Computed values

With HISS, we obtain for Ag3Sc2AlO6 [#12] (remark: doubtful: it includes the strain energy of another functional's geometry) an energy of mixing from AgAlO2 and AgScO2 in the R-3m structure of 28.02 meV/atom.